First-principles data

α-Al2O3 (R-3c), Zn on Al's site next to Zn on Al's site, charge -1, spin 1/2, about C1 symmetry, nucleus: O with 2 Al at 1.86 to 1.96 Å and 2 Zn at 1.96 to 2.08 Å, with the most spin / hybrid DFT (HSE06) (remark: HSE06, which gave the structure, may spread the hole too far) / net p spin on the atom (in its PAW sphere): 0.415 electrons